First-principles data

HSE06-D3(BJ)//r2SCAN+rVV10 predicts that the reaction ZrBr* + 3 F* → Zr vacancy + ZrF3Br(g) at a top Zr atom (originally bonded to already come out onto the surface, 6.4 Å from its site, and has 6 F) on fluorinated (1̄11) surface of monoclinic ZrO₂ with 18.0 F atoms per nm² (reconstructed surface, 1.33 nm² cell) (remark: not checked against measurements; a state may be metastable; the surface has many rebuilt forms, and lower ones may exist; the surface is metastable, as it has a lower form) has an energy required for desorption of the etch product of 2.48 eV. RPBE//r2SCAN+rVV10 predicts that the reaction Al(DME)* + 3 F* → Al vacancy + AlF3(DME)(g) (DME = 1,2-dimethoxyethane) at a top Al atom (originally bonded to 3 O and 3 F) on fluorine-passivated α-Al₂O₃(0001) with 15.3 fluorine atoms per nm² (surface area of 1.37 nm² per cell) (remark: not checked against measurements; a state may be metastable) has an energy required for desorption of the etch product of 0.34 eV. HSE06-D3(BJ)//r2SCAN+rVV10 predicts that the reaction Hf(acac)4* → Hf vacancy + Hf(acac)4(g) at a top Hf atom (originally bonded to 6 F) on HfF₄ (amorphous) (surface area of 1.39 nm² per cell) (remark: not checked against measurements; a state may be metastable; crowded by its periodic images; includes a rearrangement of the surface; one site of one small amorphous model) has an energy required for desorption of the etch product of 2.92 eV. HSE06-D3(BJ)//r2SCAN+rVV10 predicts that the reaction TiCl2* + 2 F* → Ti vacancy + TiF2Cl2(g) at a top Ti atom (originally bonded to 4 O and 2 F) on anatase TiO₂(101) fluorinated to 10.3 F per nm² (surface area of 1.16 nm² per cell) (remark: not checked against measurements; a state may be metastable) has an energy required for desorption of the etch product of 3.68 eV. rev-vdW-DF2//r2SCAN+rVV10 gives the reaction Hf(acac)3* + F* → Hf vacancy + HfF(acac)3(g) at a top Hf atom (originally bonded to 6 F) on HfF4(100) (1.52 nm² cell) (remark: not checked against measurements; a state may be metastable) an energy required for desorption of the etch product of 2.92 eV. RPBE//r2SCAN+rVV10 gives the reaction Zr(CH3)3* + F* → Zr vacancy + ZrF(CH3)3(g) at a top Zr atom (originally bonded to 6 F) on ZrF₄ (β polymorph), (1̄11) surface (surface area of 1.80 nm² per cell) (remark: not checked against measurements) an energy required for desorption of the etch product of -0.49 eV. r2SCAN+rVV10 predicts that the reaction Zn(N2H4)2* + 2 Cl* → Zn vacancy + ZnCl2(N2H4)2(g) at a top Zn atom (originally bonded to 4 Cl) on ZnCl₂(100) (δ polymorph) (surface area of 1.82 nm² per cell) (remark: not checked against measurements) has an energy required for desorption of the etch product of 2.76 eV. RPBE//r2SCAN+rVV10 gives the reaction Cu(py)* + 2 Cl* → Cu vacancy + CuCl2(py)(g) (py = pyridine) at a top Cu atom (originally bonded to 4 Cl) on CuCl₂ (001) surface (surface area of 1.67 nm² per cell) (remark: not checked against measurements; a lower magnetic state may exist; a state may be metastable; its electronic state is in doubt) an energy required for desorption of the etch product of 0.12 eV. RPBE//r2SCAN+rVV10 predicts that the reaction Al(PMe3)2* + 3 F* → Al vacancy + AlF3(PMe3)2(g) at a top Al atom (originally bonded to 4 F and 2 O) on AlOF (amorphous) (reconstructed surface, 1.39 nm² cell) (remark: not checked against measurements; a state may be metastable; one site of one small amorphous model) has an energy required for desorption of the etch product of 0.84 eV. r2SCAN+rVV10 predicts that the reaction InCl3(CO)2* + 3 H* (on O) → In vacancy holding 3 H + InCl3(CO)2(g) at a top In atom (originally bonded to 5 O) on clean (111) surface of bixbyite In₂O₃ (surface area of 1.78 nm² per cell) (remark: not checked against measurements; a state may be metastable) has an energy required for desorption of the etch product of 2.49 eV. HSE06-D3(BJ)//r2SCAN+rVV10 gives the reaction LaH3* → La vacancy + LaH3(g) at a top La atom (originally bonded to 8 Cl) on LaCl₃ (101̄0) surface (surface area of 1.96 nm² per cell) (remark: not checked against measurements) an energy required for desorption of the etch product of 5.59 eV. RPBE//r2SCAN+rVV10 gives the reaction Ir(hfac)2* → Ir(hfac)2(g) at the added Ir atom (originally bonded to 3 Ir) on Ir(111) with an adatom (1.59 nm² cell) (remark: not checked against measurements) an energy required for desorption of the etch product of -0.16 eV. HSE06-D3(BJ)//r2SCAN+rVV10 gives the reaction Hf(TMEDA)* + 4 F* → Hf vacancy + HfF4(TMEDA)(g) (TMEDA = tetramethylethylenediamine) at a top Hf atom (originally bonded to already come out onto the surface, 6.3 Å from its site, and has 6 F) on fluorinated (1̄11) surface of monoclinic HfO₂ with 18.3 F atoms per nm² (reconstructed surface, 1.31 nm² cell) (remark: not checked against measurements; the surface has many rebuilt forms, and lower ones may exist; the surface is metastable, as it has a lower form) an energy required for desorption of the etch product of 3.45 eV. r2SCAN+rVV10 gives the reaction Ga(CH3)2* + F* → Ga vacancy + GaF(CH3)2(g) at a top Ga atom (originally bonded to 6 F) on six-coordinated surface site of GaF₃(011̄2) (surface area of 2.01 nm² per cell) (remark: not checked against measurements; a state may be metastable) an energy required for desorption of the etch product of 3.50 eV. r2SCAN+rVV10 gives the reaction Zr(HCOO)2* + 2 F* → Zr vacancy + ZrF2(HCOO)2(g) at a top Zr atom (originally bonded to already come out onto the surface, 6.4 Å from its site, and has 6 F) on fluorinated (1̄11) surface of monoclinic ZrO₂ with 18.0 F atoms per nm² (reconstructed surface, 1.33 nm² cell) (remark: not checked against measurements; includes a rearrangement of the surface; the surface has many rebuilt forms, and lower ones may exist; the surface is metastable, as it has a lower form) an energy required for desorption of the etch product of 3.72 eV. rev-vdW-DF2//r2SCAN+rVV10 gives the reaction InI3* → In vacancy + InI3(g) at a top In atom (originally bonded to 6 F) on InF₃ (011̄2) surface (surface area of 1.17 nm² per cell) (remark: not checked against measurements; a state may be metastable) an energy required for desorption of the etch product of 2.16 eV. RPBE//r2SCAN+rVV10 predicts that the reaction Zn(CF3COO)* + F* → Zn vacancy + ZnF(CF3COO)(g) at a top Zn atom (originally bonded to 4 F and 1 O) on F-terminated wurtzite ZnO(101̄0) with 11.9 F/nm² (surface area of 1.34 nm² per cell) (remark: not checked against measurements; the surface is metastable, as it has a lower form) has an energy required for desorption of the etch product of 0.81 eV. RPBE//r2SCAN+rVV10 gives the reaction Al(NH2)* + 2 F* → Al vacancy + AlF2(NH2)(g) at a top Al atom (originally bonded to 5 F) on surface site with coordination number 5 on α-AlF₃(011̄2) (surface area of 1.92 nm² per cell) (remark: not checked against measurements) an energy required for desorption of the etch product of 3.49 eV. r2SCAN+rVV10 gives the reaction Sn(acac)4* → Sn vacancy + Sn(acac)4(g) at a top Sn atom (originally bonded to 6 F) on SnF₄ (001) surface (surface area of 1.65 nm² per cell) (remark: not checked against measurements; a state is an ion pair, not a neutral adsorbed molecule; a state may be metastable; crowded by its periodic images) an energy required for desorption of the etch product of 4.37 eV. ωB97M-V//r2SCAN+rVV10 gives the reaction Sc(acac)3* + 3 H* (on O) → Sc vacancy holding 3 H + Sc(acac)3(g) at a top Sc atom (originally bonded to 5 O) on clean (111) surface of bixbyite Sc₂O₃ (surface area of 1.67 nm² per cell) (remark: not checked against measurements; a state may be metastable; the last uptake includes an O atom's return to its site) an energy required for desorption of the etch product of 3.74 eV. r2SCAN+rVV10 gives the reaction YCl* + 2 F* → Y vacancy + YF2Cl(g) at a top Y atom (originally bonded to 3 O and 3 F) on surface-fluorinated bixbyite Y₂O₃(111) (F coverage: 3.1 atoms/nm²) (surface area of 1.94 nm² per cell) (remark: not checked against measurements) an energy required for desorption of the etch product of 8.74 eV. RPBE//r2SCAN+rVV10 predicts that the reaction La(OCH3)3* → La vacancy + La(OCH3)3(g) at a top La atom (originally bonded to 9 F) on LaF3(0001) (1.33 nm² cell) (remark: not checked against measurements) has an energy required for desorption of the etch product of 2.52 eV. RPBE//r2SCAN+rVV10 gives the reaction Ni(OiPr)2* → Ni vacancy + Ni(OiPr)2(g) at a top Ni atom (originally bonded to 5 Cl) on NiCl2(10-14) (1.44 nm² cell) (remark: not checked against measurements) an energy required for desorption of the etch product of 0.11 eV. RPBE//r2SCAN+rVV10 gives the reaction Li(NH3)* + F* → Li vacancy + LiF(NH3)(g) at a top Li atom (originally bonded to 5 F) on LiF (100) surface (surface area of 1.18 nm² per cell) (remark: not checked against measurements) an energy required for desorption of the etch product of 2.50 eV.